DFT results

Calculations on Sr on Ge's site in zinc-blende GeSi (F-43m) with r2SCAN meta-GGA yield a nearest-neighbour Sr–Si distance, charge state 0 of 2.80 angstrom, an off-center distance of the Sr dopant, charge state 0 of 1.28 angstrom, a nearest-neighbour Sr–Si distance, charge state -1 of 2.81 angstrom, an off-center distance of the Sr dopant, charge state -1 of 1.24 angstrom, a nearest-neighbour Sr–Si distance, charge state -2 of 2.79 angstrom and an off-center distance of the Sr dopant, charge state -2 of 1.21 angstrom.

With DD-RSH-CAM, we obtain for Sr on Ge's site in GeSi3 (P-4m2) (an ordered alloy) a nearest-neighbour Sr–Si distance, charge state -2 of 3.01 angstrom and an off-center distance of the Sr dopant, charge state -2 of 1.12 angstrom.